Calculated properties

Compound	Space group	Method	Remark	Energy relative to the composition-weighted average of SnMoSe4 and SnMoS4 in their P21/m forms [meV atom⁻¹]
SnMoSe2S2	Pm	MACE-MPA-0 (machine-learned potential)	doubtful: it includes the strain energy of another functional's geometry	7.882
Sn2Mo2Se7S	Pm	MACE-MPA-0 (machine-learned potential)	doubtful: it includes the strain energy of another functional's geometry	18.12